| Formula | Space group | System | Functional | Result |
|---|---|---|---|---|
| Sr₇MgNb₁₆O₃₂ | Cm | - | r²SCANh | calculated electronic band gap 1.81 eV |
| Ag₂BeSnS₄ | I4̄2m | - | HSE06 | calculated lowest direct bandgap 1.46 eV |
| wittichenite (BiCu₃S₃) | - | (110) slab | r²SCAN+rVV10 | γ_surf 0.56 J/m^2 |
| TiGeTe₄ | P2/m | scheme: MBD-FI, parts: layers | HSE06 without dispersion (on r²SCAN+rVV10's structures) | exfoliation energy (HSE06, no vdW correction) -1.5 meV/Å^2 |
| TiTa₆W₅ | Immm | - | r2SCAN | crystal elongation from the Wulff construction 1.01; flatness of the Wulff construction 1.01; area-weighted mean surface energy from the Wulff construction 2.99 J/m^2; formation energy ΔE_f for a 5 nm crystallite 0.324 eV atom⁻¹; sphericity Ψ of the equilibrium particle shape 0.94 |
| Nb₃Pd | Cmmm | (010) slab | r2SCAN | work function φ 4.35 eV |
| Ca₆Pt₅ | Immm | Vac_Ca (q = 0) defect, Ca-rich conditions | r2SCAN | defect formation enthalpy ΔH_f 2.38 eV |
| W₂Mo₃Si₃ | Ibam | (121) slab | r2SCAN | work function φ 4.55 eV |
| Ti₅Si₃C | P6₃/mcm | (112̄1) slab | r2SCAN | γ_surf 2.41 J/m^2 |
| Ta₂NiS₄ | P3̄m1 | (0001) slab | r²SCAN+rVV10 | γ_surf 0.20 J/m^2 |
| Mg₂Ga₂Te₅ | P3̄m1 | - | r²SCAN+rVV10 | calculated electronic band gap 0.44 eV |
| Zr₁₅N₁₆ | P1̄ | - | r²SCAN+rVV10 | bulk modulus B_0 252 GPa |
| BiSc₆Se₄ | Cmcm | - | r²SCAN+rVV10 | modulus of elasticity in shear 35 GPa; Young's modulus of elasticity 91 GPa |
| Nd₃FeO₆ | Cmc2₁ | - | r²SCAN, with HSE06's ε∞ | static ε_r 14.4 |
| Ta6V7 | R-3m | - | BEEF-vdW | average volume per atom 15.8 Å3/atom |
| AgCoS₂ | I4̄2d | - | r2SCAN | average volume per atom 19.7 Å3/atom |